Simulation summary

Nb2CrRu in Fm-3m by DFT (PBEsol) (remark: doubtful) -> ⟨v_F⟩ 3.481 10⁵ m/s
Ta2ZnAl in I4/mmm by DFT-LDA (remark: doubtful) -> ⟨v_F⟩ 4.969 10⁵ m/s
half-Heusler ErPtBi, (001) in-plane biaxial strain of -2% by DFT (PBEsol) -> ⟨v_F⟩ 0.675 10⁵ m/s, spin polarisation in the vicinity of the Fermi level -90.82 %, largest local magnetic moment (spin contribution) 2.636 Bohr magnetons, average in-plane normal stress (+ tensile, − compressive) -3.138 GPa
K2SrIn in P4/mmm by PBEsol+D3(BJ)+SOC (remark: doubtful) -> ⟨v_F⟩ 2.629 10⁵ m/s